DFT results

Within r²SCAN, ZnSe (space group F-43m) (shear plane (111), shear direction [1-10], remaining stresses zero) is found to have a lowest phonon frequency (over a small supercell's wavevectors without the translations, negative if imaginary, at 35% shear strain) of 1.02 THz.
Within r²SCAN, Ru (space group Fm-3m) (shear plane (111), shear direction [1-10], remaining stresses zero) (remark: past the first instability in r2SCAN) is found to have a lowest phonon frequency (over a small supercell's wavevectors without the translations, negative if imaginary, at 10.5% shear strain) of -1.51 THz, a lowest phonon frequency (over a small supercell's wavevectors without the translations, negative if imaginary, at 14% shear strain) of -2.86 THz and a lowest phonon frequency (over a small supercell's wavevectors without the translations, negative if imaginary, at 21% shear strain) of -5.07 THz.